{"compound": "CrScMgS₄", "space_group": "Imma", "system": "neutral chromium antisite on the magnesium site (Cr(Mg)), 28-atom simulation cell, with respect to the elemental phases", "method": "PET-OMat-S (machine-learned potential)", "defect formation enthalpy ΔHf [eV]": 2.28}
{"compound": "BiIn2SbTe6", "system": "neutral Te vacancy (site 5 of 6) in a sheet, 20-atom cell, from the pure elements", "method": "HSE06 hybrid DFT", "remark": "doubtful: it includes the strain energy of another functional's geometry", "defect formation enthalpy ΔHf [eV]": 1.01}
{"compound": "Zr₃Hf₂YN₆", "space_group": "P-1", "system": "neutral nitrogen self-interstitial (Nᵢ), 36-atom simulation cell, with respect to the elemental phases", "method": "DFT (PBEsol)", "defect formation enthalpy ΔHf [eV]": 2.67}
{"compound": "Cd₅MgS₆", "space_group": "R3", "system": "neutral fluorine in an interstitial position (Fᵢ), 24-atom simulation cell, with respect to the elemental phases", "method": "TM", "remark": "doubtful: it includes the strain energy of another functional's geometry", "defect formation enthalpy ΔHf [eV]": -1.86}